crystal & case & functional & remark & result \\
\hline
clean tungsten (110) surface & reaction AlMe2(OiPr) → AlC4H10O* + CH3* (AlMe2(OiPr) = isopropoxodimethylaluminium) at a full inhibitor layer of butanethiol (bound by BuSH → C4H9* + S* + ½ H2; 2.7 per nm²), 1.48 nm² cell, gas at 10 Pa & transition-state theory on r2SCAN+rVV10 & not checked against measurements; from a constrained structure, not a true saddle; the inhibitors move aside, over an unknown barrier; the top may be a constrained point on the way into the layer; with estimated vibrations & Arrhenius parameter Ea for the rate constant from the adsorbed state at 250 °C 0.68 eV; log10 of the frequency factor for reaction of the adsorbed molecule in s⁻¹ at 250 °C 13.5; lg(k/s⁻¹) for the reaction starting from the adsorbed state, 250 °C 6.9; base-10 logarithm of the reverse rate coefficient in s⁻¹ at 250 °C -1.2; log10 of the site-normalised forward rate (s⁻¹) at 250 °C, reverse step neglected -1.4 \\
dried amorphous SiO2 surface exposing strained Si sites (free OH density 1.4 nm⁻²) & reaction SiMe3(NMe2) → SiMe3* + NMe2* (opening one of the surface's Si-O bonds; SiMe3(NMe2) = (dimethylamino)trimethylsilane), 1.45 nm² cell, gas at 10 Pa & transition-state theory on r2SCAN+rVV10 & this method missed its lab check on sticking probabilities; a lower path may exist; an unconfirmed saddle; one patch of a glass that a learned potential made; the slab has a lower form; with estimated vibrations & Arrhenius parameter Ea for the rate constant from the adsorbed state at 250 °C 0.91 eV; log10 of the frequency factor for reaction of the adsorbed molecule in s⁻¹ at 250 °C 14.8; lg(k/s⁻¹) for the reaction starting from the adsorbed state, 250 °C 6.0; base-10 logarithm of the reverse rate coefficient in s⁻¹ at 250 °C -13.0; log10 γ (γ = reaction probability per collision) at 250 °C 0.0 \\
a-Si3N4 with an areal density of 4.3 per nm² for NH2 and 4.3 per nm² for NH & reaction Ru(tmm)(CO)3 → Ru(tmm)(CO)2* + CO (Ru(tmm)(CO)3 = tricarbonyl(trimethylenemethane)ruthenium) at a full inhibitor layer of hexafluoroacetylacetone (enol) (bound by Hhfac + NH2* → C5HO2F6* + NH3; 1.7 per nm²), less one molecule per cell,, 1.16 nm² cell, gas at 10 Pa & transition-state theory on optB88-vdW//r2SCAN+rVV10 & not checked against measurements; an unconfirmed saddle; its edge-sharing tetrahedra may be unusually reactive; one patch of a glass that a learned potential made; the slab has a lower form; with estimated vibrations & Arrhenius parameter Ea for the rate constant from the adsorbed state at 250 °C 1.80 eV; lg(k/s⁻¹) for the reaction starting from the adsorbed state, 250 °C -3.8; base-10 logarithm of the reverse rate coefficient in s⁻¹ at 250 °C 6.9; log10 γ (γ = reaction probability per collision) at 250 °C -13.4 \\
amorphous Al2O3 surface bearing 7.2 OH groups per nm² & reaction [C4H12NSi]* + Mo(MeCp)(CO)2(NO) → [C4H12NSi]Mo(MeCp)(CO)(NO)* + CO (Mo(MeCp)(CO)2(NO) = dicarbonyl(methylcyclopentadienyl)(nitrosyl)molybdenum) at a full inhibitor layer of bis(dimethylamino)dimethylsilane (bound by SiMe2(NMe2)2 + H* → SiC4H12N* + C2H7N; 1.8 per nm²), 1.11 nm² cell, gas at 10 Pa & transition-state theory on ωB97M-V//r2SCAN+rVV10 & not checked against measurements; an unconfirmed saddle; one patch of a glass that a learned potential made; the slab has a lower form; with estimated vibrations & Arrhenius parameter Ea for the rate constant from the adsorbed state at 250 °C 1.87 eV; lg(k/s⁻¹) for the reaction starting from the adsorbed state, 250 °C -6.7; base-10 logarithm of the reverse rate coefficient in s⁻¹ at 250 °C 2.1; log10 γ (γ = reaction probability per collision) at 250 °C -18.8 \\
amorphous HfO2 with 6.7 OH per nm² & reaction O-H* + MoO2Cl2 → O-MoO2Cl* + HCl at a full inhibitor layer of butanethiol (bound by BuSH + OH* → C4H9S* + H2O; 3.3 per nm²), less one molecule per cell,, 1.19 nm² cell, gas at 10 Pa & transition-state theory on HSE06-D3(BJ)//r2SCAN+rVV10 & not checked against measurements; one patch of a glass that a learned potential made; with estimated vibrations & Arrhenius parameter Ea for the rate constant from the adsorbed state at 400 °C 0.58 eV; lg(k/s⁻¹) for the reaction starting from the adsorbed state, 400 °C 8.9; base-10 logarithm of the reverse rate coefficient in s⁻¹ at 400 °C 10.9; Ea,des of the gaseous product at 400 °C (Arrhenius) 0.37 eV; log10 of the rate coefficient for desorption of the gaseous product in s⁻¹ at 400 °C 12.9; log10 γ (γ = reaction probability per collision) at 400 °C -0.1 \\
clean ruthenium (0001) surface & reaction HfCp2Cl2 → Hf(C5H5)2Cl* + Cl* (HfCp2Cl2 = dichlorobis(cyclopentadienyl)hafnium) at a full inhibitor layer of bis(dimethylamino)dimethylsilane (bound by SiMe2(NMe2)2 → SiC6H17N2* + ½ H2; 1.9 per nm²), less one molecule per cell,, 1.57 nm² cell, gas at 10 Pa & transition-state theory on r2SCAN+rVV10 & not checked against measurements; from a constrained structure, not a true saddle; with estimated vibrations & Arrhenius parameter Ea for the rate constant from the adsorbed state at 250 °C 0.51 eV; log10 of the frequency factor for reaction of the adsorbed molecule in s⁻¹ at 250 °C 13.1; lg(k/s⁻¹) for the reaction starting from the adsorbed state, 250 °C 8.2; base-10 logarithm of the reverse rate coefficient in s⁻¹ at 250 °C 8.1; log10 of the site-normalised forward rate (s⁻¹) at 250 °C, reverse step neglected 4.1 \\
clean TiN(100) & reaction Mo(NtBu)2(NMe2)2 → Mo(NtBu)2(NMe2)* + NMe2* (Mo(NtBu)2(NMe2)2 = bis(tert-butylimido)bis(dimethylamido)molybdenum) at a full inhibitor layer of pyridine (bound by pyridine → C5H4N* + ½ H2; 4.5 per nm²), 1.78 nm² cell, gas at 10 Pa & transition-state theory on r2SCAN+rVV10 & not checked against measurements; a structure isn't fully relaxed; from a constrained structure, not a true saddle; with estimated vibrations & Arrhenius parameter Ea for the rate constant from the adsorbed state at 250 °C 3.95 eV; log10 of the frequency factor for reaction of the adsorbed molecule in s⁻¹ at 250 °C 8.6; lg(k/s⁻¹) for the reaction starting from the adsorbed state, 250 °C -29.5; log10 γ (γ = reaction probability per collision) at 250 °C -43.4 \\